Simulation summary

Q: What does r2SCAN+rVV10 give for SrCuCrTe3 (P2_1/m, #11)?
A: The θ_CW is 290 K.

Task: estimate the r²SCAN result for Ra2Mn3Bi2O2 (I4/mmm, #139).
Answer: D(E_F) with spin-orbit interaction 0.02 per eV per atom

Task: estimate the r2SCAN+rVV10 shifted to the HSE06 gap result for Tl4Sc3USe8 (R-3m, #166).
Answer: refractive index extrapolated to infinite wavelength 3.11, electronic dielectric constant 9.68, index of refraction at 589 nm 2.86, birefringence in the long-wavelength limit 0.176, birefringence Δn at 589 nm 0.487 and photon energy hν at the 1 per micron onset of direct absorption 0.91 eV

Q: What does r2SCAN+rVV10 give for Rb2Ag2HfTe4 (C222, #21)?
A: The shear modulus G is 11.5 GPa, the modulus of elasticity is 29.6 GPa, the lateral contraction ratio ν is 0.29, the ρ_calc is 5.80 g/cm3, the hydrostatic bulk modulus is 23.0 GPa and the elastic anisotropy (universal index) is 0.17.

Q: What does r²SCAN give for Ca6Ag2AuN (P21/c)?
A: The orbital-resolved DOS at E_F for Ca 3d (eV⁻¹ per Ca atom) is 0.25, the orbital-resolved DOS at E_F for Ag 4d (eV⁻¹ per Ag atom) is 0.009, the orbital-resolved DOS at E_F for Au 5d (eV⁻¹ per Au atom) is 0.014 and the orbital-resolved DOS at E_F for N 2p (eV⁻¹ per N atom) is 0.087.

Task: estimate the r2SCAN+rVV10 result for PdSe2Br6 (P-1, #2).
Answer: effective mass of holes at 22° to the a-axis 0.84 m_e, hole effective mass at 7° from [110] 3.4 m_e and effective mass of holes at 2° to the ab-plane normal 23 m_e

Q: What does r2SCAN+rVV10 give for ordered Ba1.5Sr0.5LaTe3 (C2/m, #12)?
A: The La quadrupolar coupling magnitude is 3.94 MHz and the highest La NQR frequency is 0.843 MHz.

Task: estimate the r²SCAN result for Sr3Zn8 (Immm, #71).
Answer: elastic modulus c44 21.6 GPa, elastic modulus c55 23.0 GPa and elastic modulus c66 18.6 GPa